Simulation summary

Crystal  Case  Theory  Remark  Change in adsorption energy relative to the clean surface (positive = weaker binding) [eV]
CH3OH on Ru(0001) with 0.6 p-cymene nm⁻² preadsorbed  1.59 nm² cell, cymene: p-cymene  RPBE//rev-vdW-DF2  the same calculation in rev-vdW-DF2 missed its lab check on clean surfaces; the clean surface's cell may differ in width  0.12